Compound; System; Functional; Remark; Hf 4f7/2 chemical shift referenced to the substrate's own Hf 4f7/2 line [eV]
hydroxylated monoclinic HfO2(-111), with 2.3 terminal OH and 2.3 bridging OH per nm²; "surface Hf atom (bonded to 6 O, and to N of the adsorbate; 1.8 Å below the adsorbate-free surface's top heavy atom) beside intact adsorbed benzotriazole, coverage 0.76 per nm²"; HSE06 ΔSCF on r2SCAN+rVV10 geometries; "its lab check passed, but had no case like this; less sure for a transition metal in a compound"; 0.13